First-principles data

We ran transition-state theory on HSE06-D3(BJ)//r2SCAN+rVV10 on MoCl5 adsorbed on a full inhibitor layer of dichlorodimethylsilane (bound by SiMe2Cl2 + H* → SiC2H6Cl* + HCl; 2.8 per nm²) on amorphous SiO2 with 4.1 OH per nm² (1.45 nm² cell, gas at 10 Pa) (remark: not checked against measurements; one patch of a glass that a learned potential made; the slab has a lower form; with estimated vibrations) and found that its log10(θ) at adsorption-desorption equilibrium for the intact molecule, 400 °C, reactions ignored is -8.7.